Computed values

| compound | space group | case | theory | remark | result |
|---|---|---|---|---|---|
| CrIr2Zn | Cmmm | - | PBEsol+DMFT | - | maximum PM-phase persistent d-shell moment 0.436 μB; instantaneous d-shell moment (maximum over sites) 2.054 μB; quasiparticle mass enhancement factor m*/mb 1.253 |
| Ti4PSb3 | Cmmm | - | r2SCAN | - | density of states within about 0.2 eV of the Fermi energy 0.580 states/eV per atom; VRH shear modulus G 53.28 GPa; Hill-averaged Young's modulus 136.1 GPa; isotropic Poisson ratio (VRH) 0.277; polycrystalline longitudinal sound velocity 5.332 km s⁻¹; shear sound speed (polycrystalline) 2.962 km s⁻¹ |
| CrGe | P213 | +1.5% biaxial strain in the (001) plane | PBEsol+DMFT | - | maximum PM-phase persistent d-shell moment 1.452 μB; instantaneous d-shell moment (maximum over sites) 2.483 μB; quasiparticle mass enhancement factor m*/mb 2.891 |
| MoAu8 | I4/mmm | - | r2SCAN | - | mean atomic volume 18 A^3/atom |
| Al6As5Sb | P3m1 | -1.5% biaxial strain in the (0001) plane | PBEsol | without LO-TO splitting | maximum zone-center phonon frequency (no LO-TO splitting) 389 cm⁻¹ |
| RhIn2 | Fm-3m | - | HSE06 | - | theoretical band gap 0.0 eV |
| NbWPt2 | Pmmm | - | r2SCAN | - | λe-ph 0.685; electronic mean free path at T = 300 K 5.349 nm |
| KSrAs | F-43m | - | PBEsol on HSE06 bands+SOC | doubtful | mean mobility of electrons over crystal directions at 300 K 179.8 cm2/V·s |
| NbW3Mo6 | Amm2 | - | r2SCAN | - | avg. distance from Nb to its 8 NNs 2.756 Å |
| HgZn2SeTe2 | Imm2 | - | BEEF-vdW | - | mean atomic volume 31 A^3/atom |
| Au3NbSe2Te2 | Cmm2 | - | SOGGA | doubtful: it includes the strain energy of another functional's geometry | formation energy from the elements -0.2 eV atom⁻¹ |
| Hf2Zr3Rh | R-3m | - | PBEsol | - | formation energy from the elements -0.2 eV atom⁻¹ |